DFT results

Q: What does PBEsol+D3(BJ) give for rock-salt magnesia(110) (18.0 Å thick film) (remark: doubtful: it includes the strain energy of another functional's geometry)?
A: The E_surf is 2.8 J m-2.
Experiment gives MgO (Fm-3m) a mean surface energy of 1 J/m² (298 K, in vacuum or inert gas).

Task: estimate the PET-OMat-S (machine-learned potential) result for iridium dioxide(100) in P4₂/mnm, No. 136 (11.4 Å thick film).
Answer: E_surf 1.8 J m-2

Q: What does PBE give for B33 NiZr(001) (6.0 Å thick film)?
A: The E_surf is 1.9 J m-2.

Task: estimate the PBEsol result for FeCo₃(111) in Pm-3m, No. 221 (8.0 Å thick film).
Answer: E_surf 2.5 J m-2